DFT results

formula; system; functional; remark; change in adsorption energy from the clean surface (positive if weaker) [eV]
Ru(dmbd)(CO)3 adsorbed on Ru(0001) precovered with 0.6 dmbd per nm²; 1.59 nm² cell, dmbd: 2,3-dimethylbutadiene; RPBE//rev-vdW-DF2; "the same calculation in rev-vdW-DF2 missed its lab check on clean surfaces; a ligand is bound by another atom than usual; an adsorbed state may be short-lived"; 0.11
adsorbed H atom on Ir(111) in the presence of preadsorbed ethylcyclopentadienyl (2.5 nm⁻²); 1.61 nm² cell; RPBE//rev-vdW-DF2; "the same calculation in rev-vdW-DF2 missed its lab check on clean surfaces; the clean surface's cell may differ in width"; 0.14